{"compound": "AgCuCdGeSe4", "space_group": "I-4", "system": "Au substituting for Cd, 1 in 4", "method": "r²SCAN", "length of lattice vector a [Å]": 5.877, "c lattice constant [Å]": 11.33, "average nearest-neighbor distance at the 4-coordinate dopant site [Å]": 2.608, "change in average atomic volume [%]": -0.836}
{"compound": "Au3 Fr1 Se2", "space_group": "P-3m1", "system": "magnesium at the gold position (Mg_Au), 1/18 substitution", "method": "vdW-DF2", "substitution energy E_sub [eV]": -0.05}